We ran hybrid DFT (HSE06) on Rb6Li2Ag4Bi3Sb in Cm, monoclinic and found that its ΔH_f is -0.3 eV/atom.

When Ba2Ag5BiS6 in C2/m, monoclinic is calculated with DFT (PBEsol), the ΔH_f is -0.8 eV/atom.